crystal; system; method; remark; mean energy of the lowest Re d minority-channel level in the conduction band above the VB edge [eV]; onset of the lowest minority-spin Re d-derived states in the conduction band above the VBM [eV]; top of the lowest rhenium d level, minority spin, in the conduction band, above the valence band edge [eV]; lowest minority-spin CB Re d level occupation [%]; Re site-projected fraction of the lowest minority-channel Re d-like CB state [%]
β-Ga2O3 (C2/m) with Re on 8.33% of the Ga sites (3.2×10²¹ cm⁻³); periodic array of neutral dopants, site beside 6 O, at the undoped r2SCAN lattice, no spin-orbit coupling; DFT-r2SCAN; "not checked against measurements; dopant states pin the Fermi level, so the carrier count is an estimate"; 3.77; 3.43; 3.89; 88; 81